HSEsol run on WMoS2Te2 (#156) finished: calculated gap between filled and empty levels = 0.000 eV
B3LYP run on tetragonal gamma-lithium aluminium oxide, substitutional nitrogen impurity at the oxygen site, 6.25% N finished: calculated gap between filled and empty levels = 3.205 eV, net spin moment of the cell = 1 μB, largest spin moment on one atom = 0.558 μB
PBEsol run on Ba2SnTiO6 (#225), substitutional indium impurity at the titanium site, 1 in 4 finished: calculated gap between filled and empty levels = 0.000 eV
PBE+D3(BJ) run on In3GaTe2Se2 (#156), substitutional bismuth impurity at the tellurium site (site 1 of 2), 1 in 8 (remark: doubtful: the moment doesn't fit the electron count, so bands are partly filled on this k-mesh) finished: calculated gap between filled and empty levels = 0.000 eV